Calculated properties

Task: estimate the HSE result for interstitial H in non-crystalline In₂O₃ (180-atom sample no. 6, Fermi level at the conduction band minimum, against ½H2) (remark: a learned potential made the glass; the activation energy is too high, to judge by measurements).
Answer: E_f + E_m (lowest formation energy, long-range migration barrier), q = +1 -0.31 eV

Q: What does harmonic transition-state theory on RPBE//rev-vdW-DF2 give for the reaction AlH(CH₃)₂* → AlH(CH₃)* + CH₃* on Al-terminated Al₃Ti(110) precovered with 3.6 N(CH₃)₂ per nm² (1.4 nm² cell) (remark: the layer rearranges into a higher form than its reference, and a lower one may exist; an adsorbed state may be short-lived; it may split as it lands; the saddle has no imaginary mode on a rigid slab)?
A: The 200 °C forward rate constant, log10(k/s⁻¹) is 11.3, the 300 °C forward rate constant, log10(k/s⁻¹) is 11.4 and the 400 °C forward rate constant, log10(k/s⁻¹) is 11.5.

Task: estimate the r2SCAN+rVV10 result for a near-interface O dangling bond bonded to two Hf for a-HfO₂ on 1L-WS₂ (1.5 Å into the amorphous HfO2 from interface 2, total charge 0, reaction: O-H → bare O + H on a nearby anion) (remark: one path at one site in one model; not checked against measurements).
Answer: activation energy of the forward reaction 0.49 eV, back-reaction barrier, E_b,rev 0.18 eV and energy of the final state relative to the initial state 0.32 eV

Q: What does RPBE//r2SCAN+rVV10 give for the etch step (*Ge)2(*GeH)GeF + HF(g) → (*Ge)2GeF2 + *GeH2 (HF breaking the Ge-Ge dimer bond) on (2×1) Ge(100) with one hydrogen atom chemisorbed on each atom of the surface dimers (1.28 nm² cell) (remark: not checked against measurements)?
A: The reactant adsorption energy (negative if bound) is -0.22 eV.

Q: What does B3LYP-D4/C-PCM with no outer waters give for [Zr(C₅H₇O₂)₂(H₂O)₄]²⁺(aq) (square antiprismatic, singlet, ligand bound by 4 carbonyl O; ligand, in any protonation state: acetylacetonate)?
A: The shortest bond length from Zr to the ligand's carbonyl O is 2.122 Å, the longest bond length from Zr to the ligand's carbonyl O is 2.135 Å, the shortest zirconium–water bond length is 2.299 Å and the Zr–H2O bond length (max) is 2.336 Å.

Task: estimate the r2SCAN ΔSCF result for the complex formed by substitutional Ge on the Si site and substitutional B on the Si site in 4H-carborundum (4H polytype, charge -1, on the Si site with 4 C at 1.89 to 1.90 Å, atom: C with 1 B at 1.74 Å, 2 Si at 1.88 Å and 1 Ge at 1.96 Å, 1.7 Å from the defect) (remark: such values missed their lab check).
Answer: C 1s binding energy shift with respect to the corresponding site in the pristine bulk -0.54 eV, C 1s XPS chemical shift vs. the mean of all carbon sites in the defect-free crystal -0.51 eV, initial-state C 1s binding-energy shift with respect to the corresponding site in the pristine crystal -0.40 eV and core-hole screening component of the carbon 1s XPS chemical shift vs. the same crystallographic site in the defect-free crystal -0.14 eV

Task: estimate the harmonic transition-state theory on optB88-vdW//rev-vdW-DF2 result for the dissociation of adsorbed Co(CO)₃(NO) into adsorbed Co(CO)₃ and NO on mixed Co/Si-terminated CoSi(100) precovered with 20.5 cobalt atoms per nm² (1.17 nm² cell) (remark: the same calculation in rev-vdW-DF2 missed its lab check on clean surfaces' barriers; an adsorbed state may be short-lived; it may split as it lands; may be too fast, as any rise to the separated fragments isn't counted).
Answer: 200 °C forward rate constant, log10(k/s⁻¹) 11.5, 300 °C forward rate constant, log10(k/s⁻¹) 11.9 and 400 °C forward rate constant, log10(k/s⁻¹) 12.2

Task: estimate the PBEsol on HSE06 geometries result for the complex formed by substitutional Cd on the Ga site and substitutional Ca on the Ga site in alpha-gallium mononitride (charge +1, spin 3/2, about C1 symmetry, nucleus: Ga with 4 N at 1.92 to 1.96 Å, 1.96 Å from the atom with the most spin, the higher in isotropic coupling's size of 2 such) (remark: a state with opposed spins is lower; the ground state is unsure; the isotropic part lacks core polarization).
Answer: isotropic hyperfine parameter a(⁶⁹Ga) -19.7 MHz and axial hyperfine coupling constant b of ⁶⁹Ga (with A∥ = a + 2b) 0.74 MHz

Task: estimate the HSE06 on r2SCAN geometries result for an In atom (neighbours O at 2.03, 2.09 and 2.10 Å; H at 1.72 Å; nearest metal In at 3.16 Å; 1.72 Å from the defect) at an O vacancy holding two H (charge 0; as two H on metals; the missing O was bonded to 2 In and 1 Ga; nearest metals Ga at 1.8 Å, In at 2.1 Å, In at 2.5 Å, Ga at 3.0 Å and Zn at 3.0 Å) in amorphous indium gallium zinc oxide with an atomic ratio of In:Ga:Zn = 2:3:1 (remark: such values missed their lab check, which had only other elements; a learned potential made the glass).
Answer: ¹¹⁵In quadrupolar coupling constant C_Q -323 MHz and quadrupole asymmetry parameter η 0.54

Q: What does RPBE give for W diffusion along the Σ9 (221)[1-10] symmetric tilt grain boundary in fcc Rh (remark: the same calculation in r2SCAN missed its lab check)?
A: The migration energy of the W–vacancy pair on Rh sites along [11̄0] is 1.03 eV, the migration energy of the W–vacancy pair on Rh sites along [114̄] is 1.13 eV, the E_m(W_i) along [11̄0], interstitial or interstitialcy is 0.96 eV and the E_m(W_i) along [114̄], interstitial or interstitialcy is 1.34 eV.

Task: estimate the r2SCAN+rVV10//rev-vdW-DF2 result for AlH adsorbed on Al-terminated D023-ZrAl₃(110) (remark: the same calculation in rev-vdW-DF2 missed its lab check).
Answer: E_form (ref. Al(s), H₂(g)) -0.09 eV

Q: What does RPBE//rev-vdW-DF2 give for the surface reaction CH₃OH* → CH₃O* + H* over θ-CuAl₂(101) (Al/Cu termination)?
A: The reaction barrier measured from the adsorbed reactant is 0.51 eV and the transition-state energy relative to the gas-phase reactant is 0.27 eV.